Computed values

substrate-free Hf0.5Zr0.5O2 film with a thickness of 6 cation layers, cut parallel to the (100) plane of the polar Pca21 crystal, polar axis c, Hf and Zr in alternate planes, with 2 H2O taken up on each face per 26 Å² cell by LDA on r2SCAN+rVV10 geometries (remark: not checked against measurements) -> relative energy (references: bulk monoclinic P21/c and free H2O, 0 K) -83.1 meV per cation